Simulation summary

We ran DFT-PBEsol on HfGe5N4O6 [Cm] and found that its crystallographic density Dx is 6.384 g/cc, its average nearest-neighbor distance ⟨dNN⟩ is 1.921 angstrom, its lattice parameter a is 9.794 angstrom, its unit-cell edge length b is 3.806 angstrom, its length of lattice vector c is 9.682 angstrom and its cell angle beta (conventional cell) is 91.46 deg.
When cubic Ir4Al3Ga [Im-3m] is calculated with DFT-PBEsol, the crystallographic density Dx is 14.16 g/cc, the average nearest-neighbor distance ⟨dNN⟩ is 2.596 angstrom, the lattice parameter a is 5.996 angstrom, the average distance between Ga and its 8 nearest neighbours is 2.596 angstrom and the average distance between Al and its 8 nearest neighbours is 2.596 angstrom.
When orthorhombic Si2CO6 [C222] is calculated with DFT-PBEsol, the crystallographic density Dx is 2.617 g/cc, the average nearest-neighbor distance ⟨dNN⟩ is 1.479 angstrom, the lattice parameter a is 4.890 angstrom, the unit-cell edge length b is 8.119 angstrom, the length of lattice vector c is 5.249 angstrom and the average distance between C and its 4 nearest neighbours is 1.375 angstrom.
We ran DFT-PBE on hexagonal Hf3Si3N8 [P-6] and found that its crystallographic density Dx is 6.342 g/cc, its average nearest-neighbor distance ⟨dNN⟩ is 1.837 angstrom, its lattice parameter a is 8.360 angstrom, its length of lattice vector c is 3.165 angstrom and its average distance between Hf and its 4 nearest neighbours is 2.028 angstrom.